formula & symmetry & theory & remark & mixing energy relative to CaZn$_2$Bi$_2$ and SrZn$_2$Bi$_2$ in the P$\bar{3}$m1 structure [meV per atom] \\
\hline
SrCaZn$_4$Bi$_4$ & C2/m & optB86b-vdW & doubtful: it includes the strain energy of another functional's geometry & 3.127 \\